{"formula": "bare GaN(10-10)", "case": "surface Ga atom (bonded to 3 N, and to C of the adsorbate; 0.1 Å above the adsorbate-free surface's top heavy atom; one of 2 alike) beside reacted GaMe3 (split into CH3Ga (on Ga and N) and 2 × CH3 (on Ga)), coverage 1.01 per nm²", "xc": "HSE06 ΔSCF on r2SCAN+rVV10 geometries", "remark": "its lab check passed, but had no case like this; other products may be lower", "gallium 2p3/2 core-electron binding energy shift (ΔCEBE) from the same level in the substrate [eV]": -0.03}
{"formula": "pristine (010) facet of β-phase Ga₂O₃", "case": "surface Ga atom (bonded to 5 O; 1.7 Å below the adsorbate-free surface's top heavy atom) beside reacted AlMe2Cl (split into CH3AlCl (on Ga and O) and CH3 (on Ga)), areal coverage of 0.73 per square nanometer", "xc": "HSE06 ΔSCF on r2SCAN+rVV10 geometries", "remark": "its lab check passed, but had no case like this; the surface is metastable, as it has a lower form; other products may be lower", "gallium 2p3/2 core-electron binding energy shift (ΔCEBE) from the same level in the substrate [eV]": 0.51}